DFT results

the MnP-type NiSi (011) twin boundary with B in place of Si (areal solute density 3.01 atoms/nm²) was studied in DFT (r2SCAN), where its smallest distance between an boron atom and any nickel atom equals 2.06 Å, its smallest distance between an boron atom and any silicon atom equals 2.41 Å, its B solute Bader net charge equals -0.19 e and its additional expansion perpendicular to the boundary plane vs. the clean boundary equals -0.19 Å.